Computed values

Formula	Space group	System	Functional	Remark	Result
SiH2I2* scission to SiH2I* + I* on Si-terminated CoSi2 (111) precovered by 4.0 C5H5 (Cp) nm⁻²	-	slab area 1.49 × 10⁻¹⁴ cm² per cell	harmonic transition-state theory on RPBE//rev-vdW-DF2	the layer has a lower arrangement that the search missed; a lower path may have been missed; no saddle, and the path may rise further; the reactant is unbound in this method, so this means little	log10 of the forward rate constant in s⁻¹ (200 °C) -8.5; log10 of the forward rate constant in s⁻¹ (300 °C) -4.8; log10 of the forward rate constant in s⁻¹ (400 °C) -2.1
monoclinic zirconium(IV) oxide	P2_1/c	yttrium-on-zirconium substitution neighboring a chlorine-on-oxygen substitution (Y_Zr–Cl_O), charge -1, spin 1/2, on the O site with 3 Zr at a mean 2.09 Å, about C1 symmetry, nucleus: Zr with 6 O at 2.09 to 2.29 Å and 1 Cl at 2.46 Å, with the most spin	DD-PBE0 on HSE06 geometries	hardly checked against measurements for such a metal; the orbital term is left out, and may be large; the isotropic part lacks core polarization	axial ⁹¹Zr hyperfine coupling b (A∥ = a + 2b) 10.0 MHz